First-principles data

a Bi₂Se₃ monolayer on a polar α-In₂Se₃ monolayer (1×1/1×1 stacking, polar layer strained to match, polarization pointing toward Bi₂Se₃ on its tetrahedral side) was studied in rev-vdW-DF2 (remark: not checked against measurements), where its electrostatic potential step (vacuum above minus below) equals 1.087 V.

Within optB86b-vdW, monolayer H-MoTe2 on a polar monolayer of α-In2Se3 (2×2 on √3×√3 cells, rotated by 30°, the polar layer strained to fit, the polar layer's dipole towards H-MoTe2, which lies on its fourfold side) (remark: not checked against measurements) is found to have an electrostatic potential step (vacuum above minus below) of 1.246 V.

Within optB86b-vdW, a monolayer of PtSe₂ atop a polar Al₂Se₃ monolayer isostructural with α-In₂Se₃ (1×1/1×1 stacking, polar layer strained to match, polarization pointing toward PtSe₂ on its tetrahedral side) (remark: not checked against measurements) is found to have an electrostatic potential step (vacuum above minus below) of 1.590 V.

Within HSE06-D3(BJ) on r2SCAN+rVV10 geometries, a monolayer of ZrS₂ atop a polar Ga₂Se₃ monolayer isostructural with α-In₂Se₃ (1×1 ZrS₂ overlayer on the sixfold side of a 1×1 polar layer strained to match it, polarization directed away from the overlayer) (remark: not checked against measurements) is found to have an electrostatic potential step (vacuum above minus below) of -1.406 V.